## P63/mmc YSF(10-10) on Fd-3m Ge(100), fit 2
r²SCAN+rVV10 with HSE06 band edges results
valence offset (film less substrate): -2.07 eV
conduction offset (film less substrate): 0.796 eV

## P-421m BaSe3(001) on I4/mmm Ca4As2O(001)
r²SCAN+rVV10 with HSE06 band edges results
valence offset (film less substrate): -1.08 eV
conduction offset (film less substrate): -1.08 eV

## MgCl2(0001) grown on FeP2(010)
r²SCAN+rVV10 with HSE06 band edges results
valence offset (film less substrate): -2.55 eV
conduction offset (film less substrate): 2.84 eV

## TiNb3O6(10-11) grown on cubic ZnS(110)
r²SCAN+rVV10 with HSE06 band edges results
valence offset (film less substrate): 0.827 eV
conduction offset (film less substrate): -1.23 eV

## MgO(100) grown on MgMoN2(10-12)
r²SCAN+rVV10 with HSE06 band edges results
valence offset (film less substrate): -3.33 eV
conduction offset (film less substrate): 2.08 eV

## Pm-3m SrTiO3(110) on Fm-3m CeO2(110)
r²SCAN+rVV10 with HSE06 band edges results
valence offset (film less substrate): 0.0859 eV
conduction offset (film less substrate): -0.0561 eV

## Sc2Se3(001) grown on rhombohedral LaAlO3(10-14)
r²SCAN+rVV10 with HSE06 band edges results
valence offset (film less substrate): 2.18 eV
conduction offset (film less substrate): -1.81 eV

## Sb2Te2Se(0001) grown on monoclinic BiVO4(010)
r²SCAN+rVV10 with HSE06 band edges results
valence offset (film less substrate): 2.75 eV
conduction offset (film less substrate): -0.185 eV